Relaxed structures from a DFT study of CHCHCHCHCH adsorbed on Ir(100)

They can include metastable forms and reference structures, such as a clean host or a free molecule. Learned potentials proposed many of the starting structures, and made any amorphous part.

A slab (C5H5Ir80), relaxed in rev-vdW-DF2 with the first 48 atoms held:
90
Lattice="10.9144 0 0 0 10.9144 0 0 0 25" pbc="T T F"
Ir 0 0 6
Ir 2.729 0 6
Ir 5.457 0 6
Ir 8.186 0 6
Ir 0 2.729 6
Ir 2.729 2.729 6
Ir 5.457 2.729 6
Ir 8.186 2.729 6
Ir 0 5.457 6
Ir 2.729 5.457 6
Ir 5.457 5.457 6
Ir 8.186 5.457 6
Ir 0 8.186 6
Ir 2.729 8.186 6
Ir 5.457 8.186 6
Ir 8.186 8.186 6
Ir 1.364 1.364 7.929
Ir 4.093 1.364 7.929
Ir 6.822 1.364 7.929
Ir 9.55 1.364 7.929
Ir 1.364 4.093 7.929
Ir 4.093 4.093 7.929
Ir 6.822 4.093 7.929
Ir 9.55 4.093 7.929
Ir 1.364 6.822 7.929
Ir 4.093 6.822 7.929
Ir 6.822 6.822 7.929
Ir 9.55 6.822 7.929
Ir 1.364 9.55 7.929
Ir 4.093 9.55 7.929
Ir 6.822 9.55 7.929
Ir 9.55 9.55 7.929
Ir 0 0 9.859
Ir 2.729 0 9.859
Ir 5.457 0 9.859
Ir 8.186 0 9.859
Ir 0 2.729 9.859
Ir 2.729 2.729 9.859
Ir 5.457 2.729 9.859
Ir 8.186 2.729 9.859
Ir 0 5.457 9.859
Ir 2.729 5.457 9.859
Ir 5.457 5.457 9.859
Ir 8.186 5.457 9.859
Ir 0 8.186 9.859
Ir 2.729 8.186 9.859
Ir 5.457 8.186 9.859
Ir 8.186 8.186 9.859
Ir 1.381 1.351 11.806
Ir 4.104 1.361 11.815
Ir 6.826 1.364 11.828
Ir 9.547 1.351 11.818
Ir 1.369 4.104 11.822
Ir 4.095 4.103 11.818
Ir 6.819 4.096 11.814
Ir 9.557 4.088 11.805
Ir 1.366 6.825 11.818
Ir 4.088 6.823 11.822
Ir 6.806 6.835 11.802
Ir 9.552 6.816 11.827
Ir 9.546 9.548 11.841
Ir 1.351 9.559 11.84
Ir 4.094 9.551 11.82
Ir 6.827 9.56 11.825
Ir 2.745 0.002 13.643
Ir 5.468 0.002 13.643
Ir 0.046 2.705 13.608
Ir 2.756 2.731 13.63
Ir 5.453 2.735 13.64
Ir 2.714 5.461 13.644
Ir 5.462 5.466 13.635
Ir 0.003 8.156 13.648
Ir 2.726 8.183 13.643
Ir 5.459 8.186 13.639
Ir 8.171 8.178 13.635
Ir 8.165 0.025 13.733
Ir 8.198 2.762 13.668
Ir 10.865 5.414 13.746
Ir 8.183 5.457 13.687
Ir 0.055 10.89 13.758
C 9.45 4.853 15.222
C 9.444 0.089 15.313
C 9.17 3.398 15.5
C 10.397 2.542 15.626
C 10.374 1.076 15.772
H 9.393 10.11 15.949
H 9.427 5.536 16.088
H 0.289 3.003 16.217
H 8.396 3.231 16.272
H 0.181 0.709 16.515

A slab (C5H5Ir80), relaxed in rev-vdW-DF2 with the first 48 atoms held:
90
Lattice="10.9144 0 0 0 10.9144 0 0 0 25" pbc="T T F"
Ir 0 0 6
Ir 2.729 0 6
Ir 5.457 0 6
Ir 8.186 0 6
Ir 0 2.729 6
Ir 2.729 2.729 6
Ir 5.457 2.729 6
Ir 8.186 2.729 6
Ir 0 5.457 6
Ir 2.729 5.457 6
Ir 5.457 5.457 6
Ir 8.186 5.457 6
Ir 0 8.186 6
Ir 2.729 8.186 6
Ir 5.457 8.186 6
Ir 8.186 8.186 6
Ir 1.364 1.364 7.929
Ir 4.093 1.364 7.929
Ir 6.822 1.364 7.929
Ir 9.55 1.364 7.929
Ir 1.364 4.093 7.929
Ir 4.093 4.093 7.929
Ir 6.822 4.093 7.929
Ir 9.55 4.093 7.929
Ir 1.364 6.822 7.929
Ir 4.093 6.822 7.929
Ir 6.822 6.822 7.929
Ir 9.55 6.822 7.929
Ir 1.364 9.55 7.929
Ir 4.093 9.55 7.929
Ir 6.822 9.55 7.929
Ir 9.55 9.55 7.929
Ir 0 0 9.859
Ir 2.729 0 9.859
Ir 5.457 0 9.859
Ir 8.186 0 9.859
Ir 0 2.729 9.859
Ir 2.729 2.729 9.859
Ir 5.457 2.729 9.859
Ir 8.186 2.729 9.859
Ir 0 5.457 9.859
Ir 2.729 5.457 9.859
Ir 5.457 5.457 9.859
Ir 8.186 5.457 9.859
Ir 0 8.186 9.859
Ir 2.729 8.186 9.859
Ir 5.457 8.186 9.859
Ir 8.186 8.186 9.859
Ir 1.36 1.369 11.821
Ir 4.098 1.369 11.821
Ir 6.823 1.361 11.806
Ir 9.549 1.361 11.806
Ir 1.365 4.088 11.825
Ir 4.093 4.088 11.825
Ir 6.821 4.088 11.818
Ir 9.55 4.088 11.818
Ir 1.376 6.817 11.832
Ir 4.082 6.817 11.832
Ir 6.81 6.819 11.821
Ir 9.562 6.819 11.821
Ir 6.819 9.548 11.816
Ir 9.552 9.548 11.816
Ir 1.357 9.557 11.815
Ir 4.1 9.557 11.815
Ir 5.478 0.008 13.638
Ir 8.186 0.004 13.633
Ir 10.894 0.008 13.638
Ir 8.186 2.716 13.629
Ir 8.186 5.456 13.626
Ir 2.729 8.221 13.638
Ir 5.461 8.199 13.64
Ir 8.186 8.185 13.637
Ir 10.91 8.199 13.64
Ir 2.729 2.658 13.713
Ir 5.468 2.724 13.719
Ir 10.903 2.724 13.719
Ir 5.492 5.491 13.712
Ir 10.88 5.491 13.711
Ir 2.729 5.576 13.717
Ir 2.729 10.892 13.651
H 2.729 1.303 14.878
C 2.729 4.078 15.181
C 0.195 4.057 15.271
C 5.263 4.056 15.271
C 1.471 4.6 15.664
C 3.987 4.6 15.664
H 6.065 4.113 16.017
H 10.307 4.114 16.017
H 1.493 5.309 16.504
H 3.965 5.309 16.503

A slab (C5H5Ir80), relaxed in rev-vdW-DF2 with the first 48 atoms held:
90
Lattice="10.9144 0 0 0 10.9144 0 0 0 25" pbc="T T F"
Ir 0 0 6
Ir 2.729 0 6
Ir 5.457 0 6
Ir 8.186 0 6
Ir 0 2.729 6
Ir 2.729 2.729 6
Ir 5.457 2.729 6
Ir 8.186 2.729 6
Ir 0 5.457 6
Ir 2.729 5.457 6
Ir 5.457 5.457 6
Ir 8.186 5.457 6
Ir 0 8.186 6
Ir 2.729 8.186 6
Ir 5.457 8.186 6
Ir 8.186 8.186 6
Ir 1.364 1.364 7.929
Ir 4.093 1.364 7.929
Ir 6.822 1.364 7.929
Ir 9.55 1.364 7.929
Ir 1.364 4.093 7.929
Ir 4.093 4.093 7.929
Ir 6.822 4.093 7.929
Ir 9.55 4.093 7.929
Ir 1.364 6.822 7.929
Ir 4.093 6.822 7.929
Ir 6.822 6.822 7.929
Ir 9.55 6.822 7.929
Ir 1.364 9.55 7.929
Ir 4.093 9.55 7.929
Ir 6.822 9.55 7.929
Ir 9.55 9.55 7.929
Ir 0 0 9.859
Ir 2.729 0 9.859
Ir 5.457 0 9.859
Ir 8.186 0 9.859
Ir 0 2.729 9.859
Ir 2.729 2.729 9.859
Ir 5.457 2.729 9.859
Ir 8.186 2.729 9.859
Ir 0 5.457 9.859
Ir 2.729 5.457 9.859
Ir 5.457 5.457 9.859
Ir 8.186 5.457 9.859
Ir 0 8.186 9.859
Ir 2.729 8.186 9.859
Ir 5.457 8.186 9.859
Ir 8.186 8.186 9.859
Ir 1.363 1.364 11.813
Ir 4.099 1.358 11.807
Ir 6.835 1.368 11.821
Ir 9.553 1.35 11.822
Ir 1.367 4.097 11.813
Ir 4.095 4.103 11.812
Ir 6.824 4.098 11.812
Ir 9.55 4.084 11.813
Ir 1.372 6.827 11.806
Ir 4.091 6.821 11.818
Ir 6.81 6.828 11.8
Ir 9.55 6.811 11.825
Ir 9.547 9.547 11.843
Ir 1.35 9.564 11.834
Ir 4.095 9.551 11.815
Ir 6.829 9.558 11.823
Ir 2.75 0 13.64
Ir 2.754 2.732 13.623
Ir 5.427 2.735 13.625
Ir 2.722 5.462 13.637
Ir 5.469 5.468 13.635
Ir 0.007 8.156 13.64
Ir 2.729 8.185 13.637
Ir 5.461 8.185 13.635
Ir 8.173 8.164 13.633
Ir 5.463 10.909 13.64
Ir 8.165 0.009 13.729
Ir 0.094 2.721 13.686
Ir 8.053 2.718 13.704
Ir 8.203 5.448 13.723
Ir 10.904 5.447 13.714
Ir 0.073 10.884 13.775
C 9.528 3.275 15.198
C 9.557 4.763 15.171
C 9.45 0.007 15.309
H 8.411 2.78 15.447
C 10.551 2.388 15.735
C 10.435 0.923 15.813
H 9.37 10.006 15.909
H 9.579 5.304 16.131
H 0.39 2.832 16.394
H 0.18 0.498 16.58

A slab (C5H5Ir80), relaxed in rev-vdW-DF2 with the first 48 atoms held:
90
Lattice="10.9144 0 0 0 10.9144 0 0 0 25" pbc="T T F"
Ir 0 0 6
Ir 2.729 0 6
Ir 5.457 0 6
Ir 8.186 0 6
Ir 0 2.729 6
Ir 2.729 2.729 6
Ir 5.457 2.729 6
Ir 8.186 2.729 6
Ir 0 5.457 6
Ir 2.729 5.457 6
Ir 5.457 5.457 6
Ir 8.186 5.457 6
Ir 0 8.186 6
Ir 2.729 8.186 6
Ir 5.457 8.186 6
Ir 8.186 8.186 6
Ir 1.364 1.364 7.929
Ir 4.093 1.364 7.929
Ir 6.822 1.364 7.929
Ir 9.55 1.364 7.929
Ir 1.364 4.093 7.929
Ir 4.093 4.093 7.929
Ir 6.822 4.093 7.929
Ir 9.55 4.093 7.929
Ir 1.364 6.822 7.929
Ir 4.093 6.822 7.929
Ir 6.822 6.822 7.929
Ir 9.55 6.822 7.929
Ir 1.364 9.55 7.929
Ir 4.093 9.55 7.929
Ir 6.822 9.55 7.929
Ir 9.55 9.55 7.929
Ir 0 0 9.859
Ir 2.729 0 9.859
Ir 5.457 0 9.859
Ir 8.186 0 9.859
Ir 0 2.729 9.859
Ir 2.729 2.729 9.859
Ir 5.457 2.729 9.859
Ir 8.186 2.729 9.859
Ir 0 5.457 9.859
Ir 2.729 5.457 9.859
Ir 5.457 5.457 9.859
Ir 8.186 5.457 9.859
Ir 0 8.186 9.859
Ir 2.729 8.186 9.859
Ir 5.457 8.186 9.859
Ir 8.186 8.186 9.859
Ir 1.361 1.367 11.809
Ir 4.09 1.375 11.805
Ir 6.825 1.374 11.805
Ir 9.553 1.367 11.809
Ir 1.359 4.094 11.818
Ir 4.089 4.101 11.81
Ir 6.826 4.1 11.809
Ir 9.557 4.093 11.817
Ir 1.369 6.813 11.825
Ir 4.101 6.828 11.823
Ir 6.813 6.828 11.822
Ir 9.547 6.813 11.825
Ir 1.373 9.547 11.814
Ir 4.106 9.549 11.831
Ir 6.809 9.549 11.831
Ir 9.541 9.546 11.815
Ir 0 0.004 13.634
Ir 2.725 0.022 13.635
Ir 8.19 0.021 13.636
Ir 5.457 0.054 13.63
Ir 0 2.731 13.634
Ir 2.725 2.725 13.634
Ir 5.458 2.731 13.633
Ir 8.19 2.724 13.634
Ir 0.001 5.453 13.648
Ir 0 8.189 13.631
Ir 2.759 5.472 13.695
Ir 8.159 5.47 13.691
Ir 2.687 8.21 13.658
Ir 8.224 8.207 13.66
Ir 5.458 8.275 13.748
Ir 5.46 5.387 13.857
C 4.035 5.961 15.248
C 6.889 5.951 15.249
C 4.19 7.403 15.556
C 6.753 7.394 15.562
C 5.473 8.019 15.845
H 3.908 5.309 16.13
H 7.017 5.296 16.128
H 3.346 7.913 16.055
H 7.598 7.887 16.074
H 5.475 8.955 16.411

A slab (C5H5Ir80), relaxed in rev-vdW-DF2 with the first 48 atoms held:
90
Lattice="10.9144 0 0 0 10.9144 0 0 0 25" pbc="T T F"
Ir 0 0 6
Ir 2.729 0 6
Ir 5.457 0 6
Ir 8.186 0 6
Ir 0 2.729 6
Ir 2.729 2.729 6
Ir 5.457 2.729 6
Ir 8.186 2.729 6
Ir 0 5.457 6
Ir 2.729 5.457 6
Ir 5.457 5.457 6
Ir 8.186 5.457 6
Ir 0 8.186 6
Ir 2.729 8.186 6
Ir 5.457 8.186 6
Ir 8.186 8.186 6
Ir 1.364 1.364 7.929
Ir 4.093 1.364 7.929
Ir 6.822 1.364 7.929
Ir 9.55 1.364 7.929
Ir 1.364 4.093 7.929
Ir 4.093 4.093 7.929
Ir 6.822 4.093 7.929
Ir 9.55 4.093 7.929
Ir 1.364 6.822 7.929
Ir 4.093 6.822 7.929
Ir 6.822 6.822 7.929
Ir 9.55 6.822 7.929
Ir 1.364 9.55 7.929
Ir 4.093 9.55 7.929
Ir 6.822 9.55 7.929
Ir 9.55 9.55 7.929
Ir 0 0 9.859
Ir 2.729 0 9.859
Ir 5.457 0 9.859
Ir 8.186 0 9.859
Ir 0 2.729 9.859
Ir 2.729 2.729 9.859
Ir 5.457 2.729 9.859
Ir 8.186 2.729 9.859
Ir 0 5.457 9.859
Ir 2.729 5.457 9.859
Ir 5.457 5.457 9.859
Ir 8.186 5.457 9.859
Ir 0 8.186 9.859
Ir 2.729 8.186 9.859
Ir 5.457 8.186 9.859
Ir 8.186 8.186 9.859
Ir 1.37 1.365 11.818
Ir 4.086 1.364 11.817
Ir 6.817 1.372 11.809
Ir 9.554 1.373 11.811
Ir 1.36 4.084 11.825
Ir 4.096 4.084 11.825
Ir 6.83 4.099 11.822
Ir 9.542 4.1 11.823
Ir 1.356 6.818 11.814
Ir 4.102 6.818 11.815
Ir 6.834 6.82 11.831
Ir 9.537 6.821 11.831
Ir 1.367 9.553 11.809
Ir 4.09 9.553 11.809
Ir 6.818 9.56 11.805
Ir 9.553 9.56 11.805
Ir 2.728 0.002 13.634
Ir 8.185 0.003 13.633
Ir 2.728 2.724 13.648
Ir 2.728 5.46 13.631
Ir 0.004 8.208 13.635
Ir 2.729 8.19 13.634
Ir 5.454 8.207 13.635
Ir 8.186 8.239 13.63
Ir 0.003 10.911 13.634
Ir 5.453 10.91 13.634
Ir 5.484 2.741 13.691
Ir 10.884 2.744 13.695
Ir 0.042 5.482 13.658
Ir 5.419 5.478 13.66
Ir 8.185 5.546 13.749
Ir 8.183 2.659 13.857
C 6.753 3.221 15.249
C 9.607 3.233 15.248
C 6.888 4.663 15.563
C 9.451 4.676 15.555
C 8.168 5.29 15.845
H 6.627 2.564 16.128
H 9.736 2.582 16.13
H 6.043 5.156 16.076
H 10.295 5.185 16.054
H 8.163 6.226 16.411

A slab (C5H5Ir80), relaxed in rev-vdW-DF2 with the first 48 atoms held:
90
Lattice="10.9144 0 0 0 10.9144 0 0 0 25" pbc="T T F"
Ir 0 0 6
Ir 2.729 0 6
Ir 5.457 0 6
Ir 8.186 0 6
Ir 0 2.729 6
Ir 2.729 2.729 6
Ir 5.457 2.729 6
Ir 8.186 2.729 6
Ir 0 5.457 6
Ir 2.729 5.457 6
Ir 5.457 5.457 6
Ir 8.186 5.457 6
Ir 0 8.186 6
Ir 2.729 8.186 6
Ir 5.457 8.186 6
Ir 8.186 8.186 6
Ir 1.364 1.364 7.929
Ir 4.093 1.364 7.929
Ir 6.822 1.364 7.929
Ir 9.55 1.364 7.929
Ir 1.364 4.093 7.929
Ir 4.093 4.093 7.929
Ir 6.822 4.093 7.929
Ir 9.55 4.093 7.929
Ir 1.364 6.822 7.929
Ir 4.093 6.822 7.929
Ir 6.822 6.822 7.929
Ir 9.55 6.822 7.929
Ir 1.364 9.55 7.929
Ir 4.093 9.55 7.929
Ir 6.822 9.55 7.929
Ir 9.55 9.55 7.929
Ir 0 0 9.859
Ir 2.729 0 9.859
Ir 5.457 0 9.859
Ir 8.186 0 9.859
Ir 0 2.729 9.859
Ir 2.729 2.729 9.859
Ir 5.457 2.729 9.859
Ir 8.186 2.729 9.859
Ir 0 5.457 9.859
Ir 2.729 5.457 9.859
Ir 5.457 5.457 9.859
Ir 8.186 5.457 9.859
Ir 0 8.186 9.859
Ir 2.729 8.186 9.859
Ir 5.457 8.186 9.859
Ir 8.186 8.186 9.859
Ir 1.367 1.365 11.806
Ir 4.095 1.362 11.816
Ir 6.824 1.353 11.821
Ir 9.555 1.364 11.818
Ir 1.367 4.092 11.806
Ir 4.095 4.095 11.816
Ir 6.824 4.105 11.822
Ir 9.555 4.093 11.818
Ir 1.36 6.817 11.82
Ir 4.086 6.815 11.815
Ir 6.826 6.833 11.832
Ir 9.555 6.822 11.825
Ir 6.826 9.539 11.832
Ir 9.555 9.55 11.825
Ir 1.36 9.555 11.82
Ir 4.086 9.557 11.815
Ir 2.721 0.021 13.638
Ir 5.444 0.004 13.64
Ir 0.012 2.729 13.629
Ir 2.725 2.729 13.633
Ir 5.458 2.729 13.637
Ir 8.187 2.729 13.626
Ir 2.721 5.436 13.638
Ir 5.444 5.453 13.64
Ir 5.422 8.186 13.638
Ir 0.005 0.011 13.718
Ir 8.152 0.035 13.712
Ir 0.005 5.446 13.718
Ir 8.152 5.423 13.712
Ir 0.07 8.186 13.713
Ir 2.751 8.186 13.651
Ir 8.067 8.186 13.718
H 1.425 8.186 14.877
C 9.565 8.185 15.181
C 9.588 5.651 15.272
C 9.587 10.719 15.272
C 9.045 6.927 15.665
C 9.045 9.443 15.665
H 9.53 0.608 16.016
H 9.53 4.848 16.016
H 8.337 6.949 16.506
H 8.336 9.421 16.506
